Q: What does r²SCAN give for GaAl5P3As3 in P3m1, no. 156?
A: The volume is 21.6 Å^3/atom.

Task: estimate the rev-vdW-DF2 result for PbGeSSe in Pm, no. 6.
Answer: formation enthalpy -0.42 eV atom⁻¹

Task: estimate the MACE-MPA-0 (machine-learned potential) result for a 2D sheet of VSnSe3S (+0.8% biaxial strain in its plane).
Answer: strain energy per atom 0.911 meV per atom and avg. in-plane σ2D (tension > 0) 0.448 N/m

Task: estimate the PBE result for ordered MnS0.5Se0.5 in R-3m, no. 166 (+4.5% biaxial strain in the (0001) plane).
Answer: calculated band gap 0.94 eV